First-principles data

With PET-MAD-S 1.6 (machine-learned potential), we obtain for PbCd4SeTe4 (I4/mmm) a ΔEf of -0.47 eV atom⁻¹. Calculations on Lu2Rh3Ge (R-3m) with MACE-MPA-0 (machine-learned potential) yield a ΔEf of -0.95 eV atom⁻¹. Calculations on ReMoS3Te (P3m1) with HSE06+D3(BJ) yield a ΔEf of -0.60 eV atom⁻¹. With r2SCAN+D3(BJ), we obtain for Hf2SiPTe2 (P-4m2) a ΔEf of -0.92 eV atom⁻¹. Calculations on SnZrSe4 (I-4) with DFT-LDA (remark: doubtful: it includes the strain energy of another functional's geometry) yield a ΔEf of -0.53 eV atom⁻¹. Calculations on NbNi4 (I4/m) with rev-vdW-DF2 yield a ΔEf of -0.23 eV atom⁻¹. Calculations on ordered HfS1.5Se0.5 (C2/m) with rVV10 yield a ΔEf of -1.58 eV atom⁻¹. With MS0, we obtain for chalcopyrite zinc silicon nitride a ΔEf of -0.80 eV atom⁻¹.